DFT results

crystal  symmetry  system  theory  remark  result
In3AlAs4  P-43m  interstitial Ta, an ordered alloy  r²SCAN+rVV10  this charge state isn't settled  nearest-neighbour distance dNN of Ta (neighbour: As), charge +2 2.59 Å
CuAu-ordered GaAlAs2  P-4m2  Ta on Al's site, an ordered alloy  HSE06  -  nearest-neighbour distance dNN of Ta (neighbour: As), charge +2 2.48 Å; Ta displacement from the ideal lattice site, charge state +2 0.02 Å; nearest-neighbour distance dNN of Ta (neighbour: As), charge +1 2.50 Å; Ta displacement from the ideal lattice site, charge state +1 0.02 Å; nearest-neighbour distance dNN of Ta (neighbour: As), charge 0 2.51 Å; Ta displacement from the ideal lattice site, charge state 0 0.02 Å